| Compound | Symmetry | Case | Method | Result |
|---|---|---|---|---|
| Ga<sub>2</sub>GeTe | No. 122 | - | AMSET without the carriers' screening of phonons (r²SCAN's bands fitted to HSE06's, with spin-orbit coupling) | Seebeck coefficient calculated with AMSET at 900 K and a hole concentration of 10¹⁹ cm⁻³ 397 μV/K; polar optical phonon scattering rate of holes in the pure crystal at 900 K 43.7 per ps; relative contribution of polar optical phonons to hole scattering in the pure crystal at 900 K 82 %; AMSET electrical conductivity at 900 K for a hole concentration of 10¹⁹ cm⁻³ 103 S/cm |
| Zn<sub>3</sub>SeS<sub>2</sub> | No. 9 | temperature: 900, bands: hse06, carriers: holes, doping: 19 | AMSET without the carriers' screening of phonons (r²SCAN's bands fitted to HSE06's, without spin-orbit coupling) | Seebeck coefficient calculated with AMSET at 900 K and a hole concentration of 10¹⁹ cm⁻³ 540 μV/K; AMSET-calculated p-type power factor maximized over carrier concentration at 900 K 19.7 μW/(cm K²); (S²σ)_max for hole doping along the highest-PF axis (AMSET, T = 900 K) 21.0 μW/(cm K²); ratio of the maximum p-type power factor along the best axis to the worst-axis power factor at the same carrier concentration (AMSET, 900 K) 1.2; peak p-type ZT at 900 K with an assumed lattice thermal conductivity 1.03 |
| K<sub>2</sub>Mg<sub>3</sub>SiP<sub>4</sub> | No. 72 | temperature: 900, bands: hse06, carriers: holes, doping: 19 | AMSET without the carriers' screening of phonons (r²SCAN's bands fitted to HSE06's, with spin-orbit coupling) | Seebeck coefficient calculated with AMSET at 900 K and a hole concentration of 10¹⁹ cm⁻³ 468 μV/K; AMSET-calculated p-type power factor maximized over carrier concentration at 900 K 4.1 μW/(cm K²); (S²σ)_max for hole doping along the highest-PF axis (AMSET, T = 900 K) 5.8 μW/(cm K²); ratio of the maximum p-type power factor along the best axis to the worst-axis power factor at the same carrier concentration (AMSET, 900 K) 2.1; peak p-type ZT at 900 K with an assumed lattice thermal conductivity 0.33 |
| AgCd2GaTe4 | I-42m | temperature: 900, bands: hse06, carriers: holes, doping: 19 | AMSET without the carriers' screening of phonons (r²SCAN's bands fitted to HSE06's, with spin-orbit coupling) | Seebeck coefficient calculated with AMSET at 900 K and a hole concentration of 10¹⁹ cm⁻³ 418 μV/K; AMSET-calculated p-type power factor maximized over carrier concentration at 900 K 15.9 μW/(cm K²); (S²σ)_max for hole doping along the highest-PF axis (AMSET, T = 900 K) 16.1 μW/(cm K²); ratio of the maximum p-type power factor along the best axis to the worst-axis power factor at the same carrier concentration (AMSET, 900 K) 1.0; peak p-type ZT at 900 K with an assumed lattice thermal conductivity 0.89 |
| ordered ZnSnSb<sub>1.5</sub>P<sub>0.5</sub> | No. 5 | - | AMSET without the carriers' screening of phonons (r²SCAN's bands fitted to HSE06's, with spin-orbit coupling) | Seebeck coefficient calculated with AMSET at 900 K and a hole concentration of 10¹⁹ cm⁻³ 344 μV/K; polar optical phonon scattering rate of holes in the pure crystal at 900 K 23.7 per ps; relative contribution of polar optical phonons to hole scattering in the pure crystal at 900 K 75 %; AMSET electrical conductivity at 900 K for a hole concentration of 10¹⁹ cm⁻³ 188 S/cm |
| ordered Mg<sub>0.5</sub>Zn<sub>0.5</sub>S | No. 33 | temperature: 900, bands: hse06, carriers: holes, doping: 19 | AMSET without the carriers' screening of phonons (r²SCAN's bands fitted to HSE06's, with spin-orbit coupling) | Seebeck coefficient calculated with AMSET at 900 K and a hole concentration of 10¹⁹ cm⁻³ 560 μV/K; AMSET-calculated p-type power factor maximized over carrier concentration at 900 K 8.4 μW/(cm K²); (S²σ)_max for hole doping along the highest-PF axis (AMSET, T = 900 K) 9.9 μW/(cm K²); ratio of the maximum p-type power factor along the best axis to the worst-axis power factor at the same carrier concentration (AMSET, 900 K) 1.5; peak p-type ZT at 900 K with an assumed lattice thermal conductivity 0.56 |
| magnesium zirconate | No. 161 | - | AMSET without the carriers' screening of phonons (r²SCAN's bands fitted to HSE06's, with spin-orbit coupling) | Seebeck coefficient calculated with AMSET at 900 K and a hole concentration of 10¹⁹ cm⁻³ 700 μV/K; polar optical phonon scattering rate of holes in the pure crystal at 900 K 836.0 per ps; relative contribution of polar optical phonons to hole scattering in the pure crystal at 900 K 90 % |
| lanthanum silver oxysulfide | No. 129 | temperature: 900, bands: hse06, carriers: holes, doping: 19 | AMSET without the carriers' screening of phonons (r²SCAN's bands fitted to HSE06's, without spin-orbit coupling) | Seebeck coefficient calculated with AMSET at 900 K and a hole concentration of 10¹⁹ cm⁻³ 498 μV/K; AMSET-calculated p-type power factor maximized over carrier concentration at 900 K 4.4 μW/(cm K²); (S²σ)_max for hole doping along the highest-PF axis (AMSET, T = 900 K) 6.0 μW/(cm K²); ratio of the maximum p-type power factor along the best axis to the worst-axis power factor at the same carrier concentration (AMSET, 900 K) 4.5; peak p-type ZT at 900 K with an assumed lattice thermal conductivity 0.32 |
| LiMg<sub>2</sub>GaSe<sub>4</sub> | No. 31 | temperature: 900, bands: hse06, carriers: holes, doping: 19 | AMSET without the carriers' screening of phonons (r²SCAN's bands fitted to HSE06's, with spin-orbit coupling) | Seebeck coefficient calculated with AMSET at 900 K and a hole concentration of 10¹⁹ cm⁻³ 493 μV/K; AMSET-calculated p-type power factor maximized over carrier concentration at 900 K 3.6 μW/(cm K²); (S²σ)_max for hole doping along the highest-PF axis (AMSET, T = 900 K) 4.6 μW/(cm K²); ratio of the maximum p-type power factor along the best axis to the worst-axis power factor at the same carrier concentration (AMSET, 900 K) 1.7; peak p-type ZT at 900 K with an assumed lattice thermal conductivity 0.29 |
| Cu<sub>2</sub>MgGeTe<sub>4</sub> | No. 121 | temperature: 900, bands: hse06, carriers: holes, doping: 19 | AMSET without the carriers' screening of phonons (r²SCAN's bands fitted to HSE06's, with spin-orbit coupling) | Seebeck coefficient calculated with AMSET at 900 K and a hole concentration of 10¹⁹ cm⁻³ 401 μV/K; AMSET-calculated p-type power factor maximized over carrier concentration at 900 K 41.2 μW/(cm K²); (S²σ)_max for hole doping along the highest-PF axis (AMSET, T = 900 K) 41.9 μW/(cm K²); ratio of the maximum p-type power factor along the best axis to the worst-axis power factor at the same carrier concentration (AMSET, 900 K) 1.1; peak p-type ZT at 900 K with an assumed lattice thermal conductivity 1.73 |
| TlBrF | P4/mbm | temperature: 900, bands: hse06, carriers: holes, doping: 19 | AMSET without the carriers' screening of phonons (r²SCAN's bands fitted to HSE06's, with spin-orbit coupling) | Seebeck coefficient calculated with AMSET at 900 K and a hole concentration of 10¹⁹ cm⁻³ 588 μV/K; AMSET-calculated p-type power factor maximized over carrier concentration at 900 K 3.9 μW/(cm K²); (S²σ)_max for hole doping along the highest-PF axis (AMSET, T = 900 K) 5.6 μW/(cm K²); ratio of the maximum p-type power factor along the best axis to the worst-axis power factor at the same carrier concentration (AMSET, 900 K) 14.8; peak p-type ZT at 900 K with an assumed lattice thermal conductivity 0.31 |
| AlSiS | No. 166 | - | AMSET without the carriers' screening of phonons (r²SCAN's bands fitted to HSE06's, with spin-orbit coupling) | Seebeck coefficient calculated with AMSET at 900 K and a hole concentration of 10¹⁹ cm⁻³ 434 μV/K; polar optical phonon scattering rate of holes in the pure crystal at 900 K 102.8 per ps; relative contribution of polar optical phonons to hole scattering in the pure crystal at 900 K 72 %; AMSET electrical conductivity at 900 K for a hole concentration of 10¹⁹ cm⁻³ 32 S/cm |
| ordered CuGaSe<sub>0.5</sub>S<sub>1.5</sub> | No. 5 | temperature: 900, bands: hse06, carriers: holes, doping: 19 | AMSET without the carriers' screening of phonons (r²SCAN's bands fitted to HSE06's, without spin-orbit coupling) | Seebeck coefficient calculated with AMSET at 900 K and a hole concentration of 10¹⁹ cm⁻³ 526 μV/K; AMSET-calculated p-type power factor maximized over carrier concentration at 900 K 28.3 μW/(cm K²); (S²σ)_max for hole doping along the highest-PF axis (AMSET, T = 900 K) 29.2 μW/(cm K²); ratio of the maximum p-type power factor along the best axis to the worst-axis power factor at the same carrier concentration (AMSET, 900 K) 1.1; peak p-type ZT at 900 K with an assumed lattice thermal conductivity 1.23 |
| orthorhombic MgSiN2 | Pna21 | temperature: 900, bands: hse06, carriers: holes, doping: 19 | AMSET without the carriers' screening of phonons (r²SCAN's bands fitted to HSE06's, with spin-orbit coupling) | Seebeck coefficient calculated with AMSET at 900 K and a hole concentration of 10¹⁹ cm⁻³ 546 μV/K; AMSET-calculated p-type power factor maximized over carrier concentration at 900 K 5.6 μW/(cm K²); (S²σ)_max for hole doping along the highest-PF axis (AMSET, T = 900 K) 10.4 μW/(cm K²); ratio of the maximum p-type power factor along the best axis to the worst-axis power factor at the same carrier concentration (AMSET, 900 K) 3.9; peak p-type ZT at 900 K with an assumed lattice thermal conductivity 0.43 |
| ordered Mg<sub>0.25</sub>Cd<sub>0.25</sub>Zn<sub>0.5</sub>Te | No. 82 | temperature: 900, bands: hse06, carriers: holes, doping: 19 | AMSET without the carriers' screening of phonons (r²SCAN's bands fitted to HSE06's, with spin-orbit coupling) | Seebeck coefficient calculated with AMSET at 900 K and a hole concentration of 10¹⁹ cm⁻³ 442 μV/K; AMSET-calculated p-type power factor maximized over carrier concentration at 900 K 15.0 μW/(cm K²); (S²σ)_max for hole doping along the highest-PF axis (AMSET, T = 900 K) 15.3 μW/(cm K²); ratio of the maximum p-type power factor along the best axis to the worst-axis power factor at the same carrier concentration (AMSET, 900 K) 1.1; peak p-type ZT at 900 K with an assumed lattice thermal conductivity 0.81 |
| Mg3Sb2 | P-3m1 | temperature: 900, bands: hse06, carriers: holes, doping: 19 | AMSET without the carriers' screening of phonons (r²SCAN's bands fitted to HSE06's, with spin-orbit coupling) | Seebeck coefficient calculated with AMSET at 900 K and a hole concentration of 10¹⁹ cm⁻³ 213 μV/K; AMSET-calculated p-type power factor maximized over carrier concentration at 900 K 8.1 μW/(cm K²); (S²σ)_max for hole doping along the highest-PF axis (AMSET, T = 900 K) 11.0 μW/(cm K²); ratio of the maximum p-type power factor along the best axis to the worst-axis power factor at the same carrier concentration (AMSET, 900 K) 2.4; peak p-type ZT at 900 K with an assumed lattice thermal conductivity 0.44 |